Q: What does optB88-vdW give for Hf2CSi (space group Pmn2_1, no. 31)?
A: The average DOS within approximately ±0.4 eV of the Fermi level is 0.455 states/eV per atom.